Calculations on adsorbed Al(C₂H₅)₂Cl on Al/Ru-terminated RuAl(110) with rev-vdW-DF2 (remark: some starts fell apart, so it may be short-lived) yield a C-C bond length within the adsorbate of 1.53 Å and a Al-Cl bond length within the adsorbate of 2.25 Å.